{"compound": "(11-20)-oriented AuPdSn2 surface", "space_group": "P-3m1, no. 164", "system": "d_slab = 6.3 Å", "method": "DFT (PBE)", "average nearest-neighbor distance [angstrom]": 2.730, "slab thickness between the outermost nuclei [angstrom]": 4.108, "shortest interatomic distance d_min [angstrom]": 2.675}
{"compound": "ordered Mg0.5Cd0.5Cl2", "space_group": "C2/m, no. 12", "method": "PBE+D3(BJ)", "incompressibility [GPa]": 22}